DFT results

A-type yttria (0001) (space group P-3m1, no. 164), slab thickness = 11.6 Å by r2SCAN meta-GGA → ionization potential 6.6 eV